Simulation summary

formula	space group	system	method	remark	result
cubic Al4 Cu1 In1 O8	F-43m, #216	Vac_Al^× defect, 28-atom simulation cell	r2SCAN	-	mean outward shift of the defect site's first shell of neighbours 0.234 Å; largest shift of a host atom 0.355 Å
trigonal Cd1 Hg2 S4 Zn1	P3m1, #156	(11-20) slab, thickness t = 6.1 Å	HSE06	-	surface energy 0.3 J/m²
tetragonal Ir3 Si1	I4/mcm, #140	Sn_Ir defect (12-fold site), 1 in every 24 substituted	r2SCAN	-	density of states within about 0.4 eV of the Fermi level 0.467 states/eV per atom
rhombohedral Mo6 Nb1	R-3m, #166	-	MACE-MPA-0 (machine-learned potential)	without LO-TO splitting	highest zone-center phonon frequency 245 cm⁻¹
Ge2BiInTe5	P3m1	Ga substituting for In, 1 in 4	LDA	-	density of states within about 0.4 eV of the Fermi level 0.297 states/eV per atom
orthorhombic Ni2 Si6 Zr1	Immm, #71	-	r2SCAN	-	reflectance at 589 nm 52.52 %; refractive index at 589 nm 3.594; extinction coefficient at 589 nm 3.028; refractive index at 193 nm 1.599; extinction coefficient at 193 nm 2.746
orthorhombic N4 Ti3 V1	Cmmm, #65	Mn_V defect, 1 in every 4 substituted	HSE06	-	spin polarisation near the Fermi level -50.17 %; net spin moment of the cell 8.443 μB; largest spin moment on one atom 4.140 μB
monoclinic F6 H1 Hg1 Li2	C2/m, #12	Vac_F^× defect (next to 1 Hg and 2 Li), 30-atom simulation cell	r2SCAN+SOC	-	density of states within about 0.4 eV of the Fermi level 0.187 states/eV per atom
tetragonal Co4 Fe3	I4/mmm, #139	-	EAM (force field)	-	elastic constant C44 130.6 GPa; Poisson's ratio (Hill average) 0.344; longitudinal speed of sound in a polycrystal 5.750 km/s; transverse speed of sound in a polycrystal 2.807 km/s; elastic Debye temperature 418.0 K
hexagonal Al1 C3 Hf2 Ta2	P63/mmc, #194	Zr_Hf defect, 6.25% Zr doping	HSE06	-	density of states within about 0.4 eV of the Fermi level 0.209 states/eV per atom
Ti2NbVO8	Imm2	(010) surface, 9.8 Å film	MS-B86bl	-	density of states within about 0.2 eV of the Fermi level 0.101 states/eV per atom; spin polarisation near the Fermi level 97.68 %; largest spin moment on one atom 1.761 μB
monoclinic Au2 Br4 K1 Rb5	C2/m, #12	-	MACE-MPA-0 (machine-learned potential)	-	transverse speed of sound in a polycrystal 1.302 km/s; elastic Debye temperature 124.6 K
NiGaF6	R-3	(10-10) surface, 5.6 Å film	LDA	-	ionization potential 9.2 eV
Hf3Rh2PdGaAl2	Amm2	(010) surface, 18.6 Å film	TASK	-	work function 3.8 eV
rhombohedral Au2 In2 Pd3 Sn1	R3m, #160	-	optB88-vdW	doubtful: it includes the strain energy of another functional's geometry	formation energy -0.2 eV per atom
In2SeS	Pmn21	(110) surface, 11.4 Å film	HSE06	-	calculated smallest direct gap 1.347 eV